DFT results

1. Al5PAsSb3 in #160, aluminum-site germanium (next to 3 P and 1 Sb), site fraction 1/20: rMS-RPBEl (remark: doubtful: it includes the strain energy of another functional's geometry) substitution energy 1.53 eV
2. Cu2CdGeSe2Te2 in #5, germanium-site gallium, site fraction 1/4: r2SCAN substitution energy -0.84 eV